DFT results

Within SevenNet-l3i5+D3(BJ) (machine-learned potential), monoclinic Cs<sub>2</sub>OsO<sub>2</sub>Br<sub>4</sub> (C2/m) is found to have an enthalpy of formation of -1.3 eV/atom.

Within r2SCAN-L, trigonal In<sub>3</sub>GaB<sub>2</sub>P<sub>6</sub> (P3m1) is found to have an enthalpy of formation of -0.1 eV/atom.

Within HSE06, NaAlTe2 (P-3m1) (remark: doubtful: it includes the strain energy of another functional's geometry) is found to have an enthalpy of formation of -0.7 eV/atom.

rhombohedral sodium rhodium sulfide (NaRhS<sub>2</sub>) (R-3m) was studied in r2SCAN+D3(BJ)-ATM, where its enthalpy of formation equals -1.0 eV/atom.

Within r²SCAN, orthorhombic CdAsP (I2<sub>1</sub>2<sub>1</sub>2<sub>1</sub>) is found to have an enthalpy of formation of -0.2 eV/atom.

Within r2SCAN+rVV10, orthorhombic WNbSiGe (Pmm2) (remark: doubtful: it includes the strain energy of another functional's geometry) is found to have an enthalpy of formation of -0.1 eV/atom.

tetragonal Rb<sub>2</sub>HgGeSe<sub>4</sub> (I-4) was studied in PET-OMAD-S (machine-learned potential), where its enthalpy of formation equals -0.7 eV/atom.

Within PET-OMat-S (machine-learned potential), tetragonal CuNiZn<sub>2</sub> intermetallic (P4/mmm) is found to have an enthalpy of formation of -0.2 eV/atom.

tetragonal calcium niobium oxide (CaNbO<sub>3</sub>) (I4/mcm) was studied in PBEsol, where its enthalpy of formation equals -2.9 eV/atom.

Within MACE-MPA-0 (machine-learned potential), orthorhombic CaSnO<sub>3</sub> (calcium stannate) (Cmcm) is found to have an enthalpy of formation of -2.4 eV/atom.

MoNi5 (Cmmm) was studied in r2SCAN-L (remark: doubtful: it includes the strain energy of another functional's geometry), where its enthalpy of formation equals 0.0 eV/atom.

NiIn2SnBi (P3m1) was studied in PET-OMat-S (machine-learned potential), where its enthalpy of formation equals 0.0 eV/atom.

Within PBEsol, rhombohedral HfCu<sub>3</sub>Se<sub>3</sub>S (R3m) is found to have an enthalpy of formation of -0.5 eV/atom.

Within SCAN+rVV10, tetragonal barium magnesium gallium silicide (BaMg<sub>4</sub>Ga<sub>2</sub>Si) (P4/mmm) is found to have an enthalpy of formation of -0.3 eV/atom.

tetragonal zirconium tantalum titanium germanide (ZrTaTi<sub>2</sub>Ge<sub>2</sub>) (P4mm) was studied in HSE06, where its enthalpy of formation equals -0.7 eV/atom.

tetragonal MgAl<sub>4</sub> intermetallic (I4/m) was studied in MACE-MPA-0 (machine-learned potential), where its enthalpy of formation equals 0.0 eV/atom.

Within MACE-MPA-0 (machine-learned potential), tetragonal Ag<sub>2</sub>AlBS<sub>4</sub> (I-4) is found to have an enthalpy of formation of -0.5 eV/atom.

tetragonal TaVRu<sub>2</sub> intermetallic (P4/mmm) was studied in MACE-MPA-0 (machine-learned potential), where its enthalpy of formation equals -0.3 eV/atom.

Within PBEsol, monoclinic barium calcium nitride (BaCaN<sub>4</sub>) (C2) is found to have an enthalpy of formation of -0.6 eV/atom.

Within PBEsol, CuAgHgSnSe2Te2 (C2) is found to have an enthalpy of formation of -0.2 eV/atom.

tetragonal Ga<sub>4</sub>SbPBi<sub>2</sub> (I-4) was studied in PBEsol, where its enthalpy of formation equals -0.1 eV/atom.

Within PBEsol, rhombohedral MgSiSe<sub>3</sub> (R-3) is found to have an enthalpy of formation of -0.6 eV/atom.

Within OFR2, trigonal Pd<sub>3</sub>Mg<sub>2</sub>In intermetallic (P-3m1) is found to have an enthalpy of formation of -0.7 eV/atom.

tetragonal Pb<sub>5</sub>SSe<sub>2</sub>Te<sub>2</sub> (I4mm) was studied in PBEsol, where its enthalpy of formation equals -0.4 eV/atom.

Within r²SCAN, rhombohedral rubidium silver bromide (RbAgBr<sub>2</sub>) (R-3m) is found to have an enthalpy of formation of -1.3 eV/atom.

Within OFR2, Zr4Sn2CN (P-3m1) is found to have an enthalpy of formation of -1.1 eV/atom.

tetragonal sodium nickel bromide (Na<sub>2</sub>NiBr<sub>5</sub>) (I4mm) was studied in SevenNet-l3i5 (machine-learned potential) (remark: doubtful: it relaxed to a cell whose proportions differ from the given one's by over 8%), where its enthalpy of formation equals -0.9 eV/atom.

Within PBEsol, trigonal Cd<sub>2</sub>HgSSe<sub>2</sub> (P3m1) is found to have an enthalpy of formation of -0.5 eV/atom.

Within r2SCAN+rVV10, Sn5Se3Te2 (Immm) (remark: doubtful: it includes the strain energy of another functional's geometry) is found to have an enthalpy of formation of -0.4 eV/atom.

Within AM05, Sc3Co6AlIn2 (C2/m) (remark: doubtful: it includes the strain energy of another functional's geometry) is found to have an enthalpy of formation of -0.3 eV/atom.

monoclinic MgZnCdSe<sub>2</sub>Te (Cm) was studied in r2SCAN+rVV10, where its enthalpy of formation equals -0.8 eV/atom.

rhombohedral magnesium zinc oxide (Mg<sub>3</sub>Zn<sub>4</sub>O<sub>7</sub>) (R3m) was studied in r2SCAN+D3(BJ) (remark: doubtful: it includes the strain energy of another functional's geometry), where its enthalpy of formation equals -2.2 eV/atom.